* FNO4Th3 [P3m1, trigonal]: the Bethe-Salpeter equation (on r2SCAN's bands) BSE-calculated electron–hole binding energy of the lowest-lying spin-singlet exciton 0.659 eV, energy offset ΔE of the lowest optically bright exciton from the lowest singlet state 340 meV, total oscillator strength f_tot of the first bright exciton 0.76 per nm³, oscillator strength f of the lowest-energy bright exciton, maximized over light polarization 1.1 per nm³, singlet–triplet exchange splitting of the lowest exciton 83.3 meV
* Cl2Hg3Te2 [I213, cubic], gap: HSE06: the Bethe-Salpeter equation (on r2SCAN's bands) BSE-calculated electron–hole binding energy of the lowest-lying spin-singlet exciton 0.162 eV, offset above S1 of the lowest singlet exciton that is not optically dark 29 meV
* Al2V2Re2O15 [R-3m]: the Bethe-Salpeter equation (on r2SCAN's bands) BSE-calculated electron–hole binding energy of the lowest-lying spin-singlet exciton 1.574 eV, energy offset ΔE of the lowest optically bright exciton from the lowest singlet state 399 meV, total oscillator strength f_tot of the first bright exciton 0.17 per nm³, oscillator strength f of the lowest-energy bright exciton, maximized over light polarization 0.3 per nm³, singlet–triplet exchange splitting of the lowest exciton 343.9 meV
* Ge6O12Xe [I-43m, cubic], gap: HSE06: the Bethe-Salpeter equation (on r2SCAN's bands) BSE-calculated electron–hole binding energy of the lowest-lying spin-singlet exciton 0.956 eV, energy offset ΔE of the lowest optically bright exciton from the lowest singlet state 0.000 meV, total oscillator strength f_tot of the first bright exciton 0.22 per nm³, oscillator strength f of the lowest-energy bright exciton, maximized over light polarization 0.2 per nm³, singlet–triplet exchange splitting of the lowest exciton 429.0 meV
* potassium tin trichloride [Cmc21, orthorhombic]: the Bethe-Salpeter equation (on r2SCAN's bands) BSE-calculated electron–hole binding energy of the lowest-lying spin-singlet exciton 0.617 eV, energy offset ΔE of the lowest optically bright exciton from the lowest singlet state 0.000 meV, total oscillator strength f_tot of the first bright exciton 0.10 per nm³, oscillator strength f of the lowest-energy bright exciton, maximized over light polarization 0.3 per nm³, singlet–triplet exchange splitting of the lowest exciton 775.7 meV
* SrOsO5 [P21/c], gap: G0W0: the Bethe-Salpeter equation (on r2SCAN's bands) BSE-calculated electron–hole binding energy of the lowest-lying spin-singlet exciton 1.392 eV, energy offset ΔE of the lowest optically bright exciton from the lowest singlet state 672 meV, offset above S1 of the lowest singlet exciton that is not optically dark 94 meV, total oscillator strength f_tot of the first bright exciton 0.24 per nm³, oscillator strength f of the lowest-energy bright exciton, maximized over light polarization 0.7 per nm³, singlet–triplet exchange splitting of the lowest exciton 1192.3 meV
* strontium lanthanum gallate [I4mm, tetragonal]: the Bethe-Salpeter equation (on r2SCAN's bands) BSE-calculated electron–hole binding energy of the lowest-lying spin-singlet exciton 0.516 eV, energy offset ΔE of the lowest optically bright exciton from the lowest singlet state 0.000 meV, total oscillator strength f_tot of the first bright exciton 0.55 per nm³, oscillator strength f of the lowest-energy bright exciton, maximized over light polarization 0.8 per nm³, singlet–triplet exchange splitting of the lowest exciton 45.5 meV
* TlAlO2 [R32]: the Bethe-Salpeter equation (on r2SCAN's bands) BSE-calculated electron–hole binding energy of the lowest-lying spin-singlet exciton 0.348 eV, energy offset ΔE of the lowest optically bright exciton from the lowest singlet state 71 meV, total oscillator strength f_tot of the first bright exciton 2.82 per nm³, oscillator strength f of the lowest-energy bright exciton, maximized over light polarization 4.2 per nm³, singlet–triplet exchange splitting of the lowest exciton 153.6 meV